DFT results

| compound | space group | system | theory | remark | result | measured |
|---|---|---|---|---|---|---|
| cadmium indium oxide (CdIn2O4) | I4_1/amd, tetragonal | substitutional tin on the cadmium site (Sn_Cd), substituted fraction x = 1/4 | HSE06 | doubtful: it includes the strain energy of another functional's geometry | substitution energy 0.8 eV | - |
| potassium tetraiodoaurate(III) (KAuI4) | P2_1/c, monoclinic | neutral potassium vacancy defect (Vac_K), pure-element reservoirs, 24-atom supercell | r²SCAN+rVV10 | doubtful: it includes the strain energy of another functional's geometry | formation energy 4.3 eV | - |
| Al3In3P2As3Sb | Pmm2, orthorhombic | - | CAM-B3LYP | doubtful: it includes the strain energy of another functional's geometry | energy of mixing from In6P2As3Sb and Al6P2As3Sb in the Pmm2 structure 14.93 meV/atom | - |
| elemental manganese (Mn) | I-43m, cubic | cadmium at a substitutional site (Cd_Mn) (site 3 of 4), substituted fraction x = 1/29 | PBEsol | doubtful | density of states within about 0.4 eV of the Fermi level 1.242 states/eV per atom; spin polarisation near the Fermi level 4.36 % | - |
| Sc4Y4As4Bi3Sb | R3m | - | PBEsol | - | bulk modulus 74 GPa | - |
| RhPt | P4/nmm, tetragonal | neutral rhodium on the platinum site (Rh_Pt), 32 atoms per supercell | v2-sregTM | - | density of states within about 0.4 eV of the Fermi level 1.488 states/eV per atom | - |
| Ta5VMo4 (110) | P4/mmm, tetragonal | 6.8 Å slab | PBEsol | - | work function 4.8 eV | - |
| BaAu2Ga2 | I4/mmm | neutral H interstitial, 25-atom cell | HSE06 | - | density of states within about 0.4 eV of the Fermi level 0.412 states/eV per atom | - |
| Mo2S2SeTe | Pm, monoclinic | freestanding sheet, 4 ML | r2SCAN | doubtful | ionization energy 3.8 eV | - |
| Ni5CuAu3 | Imm2 | - | PBEsol | - | net magnetic moment 0.2 μB/atom | - |
| dicesium manganese tetrachloride (Cs2MnCl4) | C2/m, monoclinic | substitutional iron on the manganese site (Fe_Mn), substituted fraction x = 1/4 | HSE06 | - | computed gap between filled and empty levels 3.759 eV; net spin moment of the cell 1 μB; largest spin moment on one atom 4.513 μB | - |
| ScPd7Ge2 | - | (100) thin film, ~8 Å thick, indexed on the ordered crystal's axes, outermost Pd replaced by Cu | PBEsol | doubtful: the cells may differ in a second way, such as a distortion that only some of them made, so their differences needn't come from the stated change | distance from a replaced site to the nearest atom of the rest of the film 2.456 Å | - |
| Fe4PtNi | Pmmm, orthorhombic | - | HSE12s | - | density of states within about 0.2 eV of the Fermi level 0.400 states/eV per atom; spin polarisation near the Fermi level -51.00 %; largest spin moment on one atom 3.376 μB | - |
| Pd2Cu (101) | I4/mmm, tetragonal | 13.2 Å slab | MEAM (force field) | - | surface energy 1.7 J/m2 | - |
| Rb3PtO4 | I4/mmm, tetragonal | neutral rubidium vacancy defect (Vac_Rb) (4-fold site), pure-element reservoirs, 32-atom supercell | r²SCAN+D3(BJ) | - | formation energy 3.3 eV | - |
| BaGa (11-20) | P6_3/mmc, hexagonal | 16.8 Å slab | r2SCAN | - | mean distance to the nearest neighbour 2.989 Å; distance between the film's outermost nuclei 14.32 Å; shortest distance between two atoms 2.559 Å | - |
| Mg6NiO8 | Fm-3m, cubic | - | r2SCAN | - | lattice constant a 8.327 Å | - |
| Ca5MgTe5S | Cm, monoclinic | - | PBEsol | - | hole mass (harmonic mean over directions) 0.368 m_e; energy of mixing from Ca5MgS6 and Ca5MgTe6 in the C2/m structure 30.25 meV/atom | - |
| Sc6GeAs2Te3 | P-1, triclinic | neutral tellurium on the scandium site (Te_Sc) (next to 1 As, 2 Ge and 3 Te), 36 atoms per supercell | LDA | - | density of states within about 0.4 eV of the Fermi level 0.398 states/eV per atom | - |
| Ni2Zn3Sn2 | P6_3/mmc, hexagonal | neutral zinc vacancy defect (Vac_Zn) (9-fold site), 42 atoms per supercell | rMS-RPBEl | - | density of states within about 0.4 eV of the Fermi level 0.323 states/eV per atom | - |
| TiNb3C2N2 | I4/mmm | (100) surface, 10.9 Å film | optB88-vdW | - | work function 3.5 eV | - |
| calcium metagermanate perovskite | Pnma, orthorhombic | substitutional gallium on the germanium site (Ga_Ge), substituted fraction x = 1/8 | HSE06 | doubtful: a missing or small moment may come from starting with too little spin, or none | substitution energy 2.1 eV | - |
| Ga2AsSb | Pmn21 | (110) surface, 8.1 Å film | HSE06 | - | computed smallest direct gap 1.253 eV | bulk GaAs0.5Sb0.5 (alloy, F-43m): band gap = 0.81 eV |
| CaRhCoP2 (100) | I-4m2, tetragonal | 5.8 Å slab | optPBE-vdW | - | net magnetic moment 0.0 μB/atom | - |